Simulation summary

[DFT-r2SCAN] RbKAuAs (space group Ama2), Zn_Au defect, 1 of 8 replaced (remark: doubtful): net spin moment of the cell = 0.250 μB, largest spin moment on one atom = 0.013 μB
[HSEsol+SOC] Sr2LuBiO6 (space group P21/c): calculated gap between filled and empty levels = 3.528 eV
[PET-OMat-S (machine-learned potential)] Pd8InAl2 (100) surface (space group C2/m), thickness t = 19.3 Å: surface energy = 1.51 J/m²
[DFT-PBEsol] MgPd2Ag6 (space group C2/m): volume = 16.1 Å³ per atom
[r2SCAN+SOC] CsBi2F7 (space group Cmmm) (remark: doubtful): electron effective mass = 0.87 electron masses
[r2SCAN-L] Pd2Sn (space group P-62m): density of states within about 0.4 eV of the Fermi level = 0.291 states/eV per atom
[MACE-MPA-0 (machine-learned potential)] Cu3Au-type TiPt3, Ir_Pt defect, 1 of 24 replaced: substitution energy = 0.10 eV
[DFT-PBEsol] Y2Co3Al (space group R-3m): volume = 15.4 Å³ per atom
[DFT-HSE06] YScNi2Zn (space group Imm2), (100) surface, 10.3 Å film: work function = 3.55 eV
[DFT-PBEsol] Ru5Ir4 (space group I4/mmm) (remark: without LO-TO splitting): highest zone-center phonon = 239 cm⁻¹
[PET-OMat-S (machine-learned potential)] TiNbCo8Al2 (space group P3m1), Al_Co^{0} defect (site 4 of 4), 36-atom supercell, elemental reference states: formation energy = -0.50 eV
[r2SCAN+D3(BJ)-ATM+SOC] Ca4MgAu (space group F-43m), In substituting for Mg, 1 in 4: substitution energy = -1.15 eV
[DFT-PBEsol] Y3IrO (space group Cmcm): formation energy = -1.58 eV per atom
[DFT-HSE06] Ca2PdAu (space group Fm-3m): density of states within about 0.2 eV of the Fermi level = 0.342 states/eV per atom, mean Fermi velocity = 8.814 10⁵ m/s
[HISS] LaY4Al2 (space group R-3m): calculated band gap = 0.00 eV
[DFT-PBEsol] ordered CdS0.5Te0.5 (100) surface (space group Pmn21), thickness t = 8.7 Å: surface energy = 0.29 J/m²
[DFT (LDA)] Sn3Ge8Si (space group Pmm2), In_Sn defect (next to 2 Si and 2 Sn), 1 of 12 replaced (remark: doubtful: it includes the strain energy of another functional's geometry): substitution energy = 0.19 eV
[DFT-r2SCAN] NaBiHf2O6 (space group Imm2), V_O^{0} defect (site 1 of 3), 30-atom supercell, elemental reference states: formation energy = 6.17 eV
[DFT-HSE06] L12 FePd3, Ni_Fe defect, x_Ni = 25%: density of states within about 0.4 eV of the Fermi level = 0.493 states/eV per atom, spin polarisation near the Fermi level = -53.30 %, net spin moment of the cell = 15.75 μB, largest spin moment on one atom = 3.827 μB
[optB88-vdW] ordered Cd0.8Zn0.2Se0.2Te0.8 (space group I-4m2), Cd_Te^{0} defect (next to 2 Cd and 2 Zn), 30-atom supercell, elemental reference states (remark: doubtful: it includes the strain energy of another functional's geometry): formation energy = 2.70 eV
[BEEF-vdW] BaCaZnIn (110) surface (space group F-43m), thickness t = 8.3 Å: density of states within about 0.2 eV of the Fermi level = 0.853 states/eV per atom
[DFT-r2SCAN] YPdAl5 (space group P4/mmm), N_i^{0} defect, supercell of 28 atoms: largest shift of a host atom = 0.525 Å
[DFT-HSE06] ordered PbS0.375Se0.375Te0.25 (space group Pm) (remark: doubtful: the cell's symmetry or starting geometry may have kept it from a lower structure): calculated widest gap near the Fermi level = 0.928 eV, calculated gap between filled and empty levels = 0.928 eV
[SOGGA] tellurium (space group Pm-3m), Sb_Te defect, 1 of 64 replaced: density of states within about 0.4 eV of the Fermi level = 0.568 states/eV per atom